Calculated properties

Q: What does r2SCANh give for Ca2LaH7 [Imm2]?
A: The theoretical electronic band gap is 1.8 eV.

Task: estimate the DFT-r2SCAN result for MnNi4P [Cmcm, #63].
Answer: magnetic moment 0.8 μB/atom

Q: What does DFT-r2SCAN give for Mn2S3SeSn [Amm2, #38]?
A: The magnetic moment is 0.0 μB/atom.

Task: estimate the DFT-r2SCAN result for barium magnesium carbonate (BaMg(CO3)2) [R-3, #148].
Answer: shear modulus G 35 GPa and tensile modulus 91 GPa

Task: estimate the r2SCAN+rVV10 result for Br6RuS2 [C2/c, #15].
Answer: magnetic moment 0.0 μB/atom

Task: estimate the DFT-r2SCAN result for LiCuMnS2 [Pccm].
Answer: magnetic moment 0.0 μB/atom

Q: What does DFT-HSE06 give for B3H2NO4 [P1, #1]?
A: The E_f is -1.7 eV atom⁻¹.

Task: estimate the DFT-r2SCAN result for BaF4Li2 [P4/nbm, #125].
Answer: average volume per atom 15 Å³ per atom

Q: What does DFT-r2SCAN give for O6ThV2 [C2/m, #12]?
A: The energy above the convex hull of competing phases is 39 meV atom⁻¹.

Q: What does DFT-r2SCAN give for In2Li [F-43m, #216]?
A: The magnetic moment is 0.0 μB/atom.

Q: What does DFT-PBE give for In6Pd5 [P4/mmm, #123]?
A: The average volume per atom is 19 Å³ per atom.

Task: estimate the DFT-r2SCAN result for CrTc [Pm-3m, #221].
Answer: shear modulus G 97 GPa and tensile modulus 258 GPa